DFT results

[hybrid DFT (HSE06)] Ca4Sn2TeSe5 (C2/m, No. 12): crystallographic density Dx = 4.561 g cm⁻³, mean nearest-neighbour (NN) spacing = 2.980 Å, a-axis lattice constant = 22.33 Å, lattice constant b = 4.280 Å, cell parameter along the c axis = 7.435 Å, conventional-cell β = 109.4 degrees
[DFT (r2SCAN)] ZrPt2In (Pmmm, No. 47): crystallographic density Dx = 13.36 g cm⁻³, mean nearest-neighbour (NN) spacing = 2.859 Å, a-axis lattice constant = 3.402 Å, lattice constant b = 3.405 Å, cell parameter along the c axis = 6.397 Å, mean distance between the platinum site and the 12 closest atoms = 3.026 Å
[DFT (r2SCAN)] Ta2VMoC4 (R3m, No. 160): crystallographic density Dx = 11.10 g cm⁻³, mean nearest-neighbour (NN) spacing = 2.163 Å, a-axis lattice constant = 3.096 Å, cell parameter along the c axis = 30.10 Å, mean distance between the tantalum site and the 6 closest atoms = 2.210 Å
[DFT (r2SCAN)] Sc2InC (R-3m, No. 166): crystallographic density Dx = 4.857 g cm⁻³, mean nearest-neighbour (NN) spacing = 2.524 Å, a-axis lattice constant = 3.345 Å, cell parameter along the c axis = 22.95 Å, mean distance between the carbon site and the 6 closest atoms = 2.286 Å
[DFT (r2SCAN)] Sr2PI (P-3m1, No. 164): crystallographic density Dx = 3.901 g cm⁻³, mean nearest-neighbour (NN) spacing = 3.167 Å, a-axis lattice constant = 4.450 Å, cell parameter along the c axis = 8.269 Å, mean distance between the strontium site and the 3 closest atoms = 3.015 Å
[hybrid DFT (HSE06)] Ba2CuAgCd2S5 (Cm, No. 8): crystallographic density Dx = 5.209 g cm⁻³, mean nearest-neighbour (NN) spacing = 2.595 Å, a-axis lattice constant = 14.56 Å, lattice constant b = 4.182 Å, cell parameter along the c axis = 9.596 Å, conventional-cell β = 114.9 degrees
[DFT (r2SCAN)] Ba2Ag5SbSe5S (Cm, No. 8): crystallographic density Dx = 6.323 g cm⁻³, mean nearest-neighbour (NN) spacing = 2.748 Å, a-axis lattice constant = 14.15 Å, lattice constant b = 4.351 Å, cell parameter along the c axis = 11.66 Å, conventional-cell β = 94.64 degrees
[DFT (r2SCAN)] PtRhAl2 (Fm-3m, No. 225): crystallographic density Dx = 10.59 g cm⁻³, mean nearest-neighbour (NN) spacing = 2.617 Å, a-axis lattice constant = 6.043 Å, mean distance between the rhodium site and the 8 closest atoms = 2.617 Å
[DFT (r2SCAN)] InGa5N3As3 (P3m1, No. 156): crystallographic density Dx = 5.801 g cm⁻³, mean nearest-neighbour (NN) spacing = 2.157 Å, a-axis lattice constant = 3.626 Å, cell parameter along the c axis = 18.36 Å, mean distance between the nitrogen site and the 4 closest atoms = 2.118 Å
[DFT (r2SCAN)] TaSbAs (P1, No. 1): crystallographic density Dx = 10.23 g cm⁻³, mean nearest-neighbour (NN) spacing = 2.719 Å, As–neighbour distance averaged over the 5 closest atoms = 2.781 Å, Sb–neighbour distance averaged over the 5 closest atoms = 2.839 Å
[DFT (r2SCAN)] MoVAl6 (P4/mmm, No. 123): crystallographic density Dx = 4.372 g cm⁻³, mean nearest-neighbour (NN) spacing = 2.661 Å, a-axis lattice constant = 3.764 Å, cell parameter along the c axis = 8.280 Å, mean distance between the molybdenum site and the 12 closest atoms = 2.770 Å
[DFT (r2SCAN)] W2MoGeC4 (P3m1): crystallographic density Dx = 9.642 g cm⁻³, mean nearest-neighbour (NN) spacing = 1.990 Å, a-axis lattice constant = 3.175 Å, cell parameter along the c axis = 11.53 Å, mean distance between the germanium site and the 4 closest atoms = 1.977 Å
[DFT (r2SCAN)] HfPd6Cd (P4/mmm): crystallographic density Dx = 12.15 g cm⁻³, mean nearest-neighbour (NN) spacing = 2.795 Å, a-axis lattice constant = 3.974 Å, cell parameter along the c axis = 8.042 Å, mean distance between the cadmium site and the 12 closest atoms = 2.845 Å
[DFT (r2SCAN)] Y2ZrP3 (I4/mmm, No. 139): crystallographic density Dx = 4.722 g cm⁻³, mean nearest-neighbour (NN) spacing = 2.718 Å, a-axis lattice constant = 3.920 Å, cell parameter along the c axis = 16.57 Å, mean distance between the phosphorus site and the 6 closest atoms = 2.769 Å
[DFT (r2SCAN)] zinc-blende InSb, (001)-plane biaxial strain: +3%: crystallographic density Dx = 5.427 g cm⁻³, mean nearest-neighbour (NN) spacing = 2.867 Å, minimum first-shell coordination distance d_min of In = 2.867 Å, d_max from In to its first coordination shell = 2.867 Å, lattice strain Δd/d0 of the (001) planes = -3.216 %; vs lab value: unstrained InSb (F-43m): density = 5.78 g/cm³ (300 K)
[DFT (r2SCAN)] LiGaSSe (I212121): crystallographic density Dx = 3.611 g cm⁻³, mean nearest-neighbour (NN) spacing = 2.360 Å, a-axis lattice constant = 5.657 Å, lattice constant b = 5.787 Å, cell parameter along the c axis = 10.54 Å, Se–neighbour distance averaged over the 4 closest atoms = 2.466 Å
[hybrid DFT (HSE06)] NaSbTi2O6 (C2/m, No. 12): crystallographic density Dx = 3.795 g cm⁻³, mean nearest-neighbour (NN) spacing = 1.920 Å, a-axis lattice constant = 10.74 Å, lattice constant b = 5.373 Å, cell parameter along the c axis = 5.502 Å, conventional-cell β = 112.0 degrees
[DFT (r2SCAN)] Mg2CdO3 (P42/mmc): crystallographic density Dx = 3.538 g cm⁻³, mean nearest-neighbour (NN) spacing = 2.012 Å, a-axis lattice constant = 5.751 Å, cell parameter along the c axis = 5.933 Å, mean distance between the cadmium site and the 4 closest atoms = 2.164 Å
[DFT (r2SCAN)] NaBe4P3 (R-3m, No. 166): crystallographic density Dx = 2.195 g cm⁻³, mean nearest-neighbour (NN) spacing = 2.229 Å, a-axis lattice constant = 3.637 Å, cell parameter along the c axis = 30.10 Å, d_avg (P site to first-shell neighbours) = 2.241 Å
[hybrid DFT (HSE06)] Na3BiS4 (I-43m, No. 217): crystallographic density Dx = 3.540 g cm⁻³, mean nearest-neighbour (NN) spacing = 2.637 Å, a-axis lattice constant = 7.250 Å, mean distance between the bismuth site and the 4 closest atoms = 2.432 Å
[DFT (r2SCAN)] CaRu2GeAs (I4mm): crystallographic density Dx = 7.201 g cm⁻³, mean nearest-neighbour (NN) spacing = 2.585 Å, a-axis lattice constant = 4.219 Å, cell parameter along the c axis = 10.10 Å, mean distance between the calcium site and the 22 closest atoms = 3.490 Å
[DFT (r2SCAN)] PdPbF6 (R-3), -1% biaxial strain in the (0001) plane: crystallographic density Dx = 5.820 g cm⁻³, mean nearest-neighbour (NN) spacing = 1.985 Å, minimum first-shell coordination distance d_min of Pb = 2.461 Å, d_max from Pb to its first coordination shell = 2.461 Å, lattice strain Δd/d0 of the (0001) planes = 0.839 %
[DFT (r2SCAN)] Th2NPO (P3m1, No. 156): crystallographic density Dx = 9.011 g cm⁻³, mean nearest-neighbour (NN) spacing = 2.503 Å, a-axis lattice constant = 4.034 Å, cell parameter along the c axis = 6.865 Å, mean distance between the phosphorus site and the 12 closest atoms = 3.240 Å
[DFT (r2SCAN)] Ti3Mo3Sb2 (R32): crystallographic density Dx = 8.408 g cm⁻³, mean nearest-neighbour (NN) spacing = 2.624 Å, a-axis lattice constant = 7.228 Å, cell parameter along the c axis = 8.838 Å, mean distance between the titanium site and the 14 closest atoms = 2.970 Å